With r²SCAN+rVV10, we obtain for F2 adsorbed on the α-cristobalite SiO2 (101) surface with 2.4 OSiMe3 nm⁻² and 2.4 OH nm⁻² (undissociated, 0.61 molecules/nm²) (remark: one of several forms of this termination; at best metastable, as a reacted form is lower in r2SCAN+rVV10) a deformation energy of the surface of 0.02 eV, a molecular deformation energy on adsorption of 0.02 eV, an interaction energy of the deformed adsorbate and surface of -0.30 eV, a ΔEc,nl on adsorption (nonlocal dispersion term) of -0.13 eV, a ΔZPE of adsorption of 0.01 eV and a highest harmonic wavenumber of the adsorbate of 817 1/cm.